Computed values

Co2NiCu (space group P21/m); GGA-PBEsol; shortest Co–neighbor distance in the first coordination shell 2.415 Å; distance from Co to its farthest first-shell neighbor 2.513 Å
CaCoF5 (space group C2/m); r²SCAN; shortest Co–neighbor distance in the first coordination shell 1.829 Å; distance from Co to its farthest first-shell neighbor 1.951 Å
CuCoP2O7 (space group C2); GGA-PBEsol; shortest Co–neighbor distance in the first coordination shell 1.945 Å; distance from Co to its farthest first-shell neighbor 2.126 Å
Co3CuNi4 (space group Cm); r²SCAN; shortest Co–neighbor distance in the first coordination shell 2.397 Å; distance from Co to its farthest first-shell neighbor 2.513 Å
Co2Pt3Ni2 (space group I4mm), +2.4% axial strain in the [110] direction; r²SCAN (remark: doubtful: the cells may be in different spin or electronic states, so their differences needn't come from the stated change); shortest Co–neighbor distance in the first coordination shell 2.400 Å; average strain perpendicular to the loading direction -1.041 %
RuCo2Ni (space group Cm); GGA-PBEsol; shortest Co–neighbor distance in the first coordination shell 2.460 Å; distance from Co to its farthest first-shell neighbor 2.557 Å
Ti8CoIr (space group P21/m); r²SCAN; shortest Co–neighbor distance in the first coordination shell 2.550 Å; distance from Co to its farthest first-shell neighbor 2.608 Å
V2FeCo3 (space group C2); GGA-PBEsol; shortest Co–neighbor distance in the first coordination shell 2.432 Å; distance from Co to its farthest first-shell neighbor 2.611 Å
CoNi4Cu3 (space group P2/m); GGA-PBEsol; shortest Co–neighbor distance in the first coordination shell 2.420 Å; distance from Co to its farthest first-shell neighbor 2.496 Å
Cs2CoSeSF (space group Cm); HSE; shortest Co–neighbor distance in the first coordination shell 2.408 Å; distance from Co to its farthest first-shell neighbor 2.458 Å